formula	space group	case	theory	CBM effective mass [mₑ]
AcAlO₃	Pm3̄m, cubic	-	r²SCAN, without spin-orbit coupling, over all directions	0.45
β-Sr2SiO4	P21/c	-	HSE06 with spin-orbit coupling where it matters, over all directions	0.43
zinc germanate	Pnma, orthorhombic	-	HSE06 with spin-orbit coupling where it matters, over all directions	0.34
Ca3Al2O6	I4/mmm	-	r²SCAN, without spin-orbit coupling, over all directions	0.76
melilite-type Ba₂ZnGe₂O₇	-	-	r²SCAN+rVV10	0.40
CaAs2O6	P-31m	-	HSE06 with spin-orbit coupling where it matters, over all directions	0.47
silver hexafluorosilicate	C2/m, monoclinic	-	r²SCAN+rVV10	0.55
MgCd2O3	Cmc21	-	HSE06 with spin-orbit coupling where it matters, over all directions	0.28
K₂MgZnF₆	P4/mmm, tetragonal	-	r²SCAN+rVV10	0.55
CaThN2	R-3m	-	HSE06 with spin-orbit coupling where it matters, over all directions	0.45
Ba16Sn7CS32	P1	-	r²SCAN+rVV10, without spin-orbit coupling, over all directions	0.58
α-lithium aluminum oxide	R3̄m, rhombohedral	-	r²SCAN+rVV10	0.54
strontium magnesium tungstate	I4/m, tetragonal	-	HSE06 with spin-orbit coupling where it matters, over all directions	1.41
zinc silicate phase IV	-	carriers: electrons	HSE06 with spin-orbit coupling where it matters, over all directions	0.38
NaInGeSe4	P21/c	-	r²SCAN+rVV10, without spin-orbit coupling, over all directions	0.29
Ba₃In₂WO₉	P3̄m1, trigonal	-	HSE06 with spin-orbit coupling where it matters, over all directions	2.93
scheelite-type BaWO4	I41/a	-	HSE06 with spin-orbit coupling where it matters, over all directions	2.28
ZnBeGe₂N₄	I4̄, tetragonal	-	HSE06 with spin-orbit coupling where it matters, over all directions	0.28
Tl₃NbSe₄	I4̄3m, cubic	-	r²SCAN, without spin-orbit coupling, over all directions	1.75
Sr₂YSbO₆	P2₁/c, monoclinic	-	HSE06 with spin-orbit coupling where it matters, over all directions	0.42
K₂ZnTiO₄	Pca2₁, orthorhombic	-	DFT (r2SCAN)	0.64
Sr3Ga2O6	I4/mmm	-	DFT (r2SCAN)	0.41
Na₂MgSiO₄	Pc, monoclinic	-	DFT (r2SCAN)	0.46
magnesium boron nitride	P6₃/mmc, hexagonal	-	r²SCAN, without spin-orbit coupling, over all directions	0.36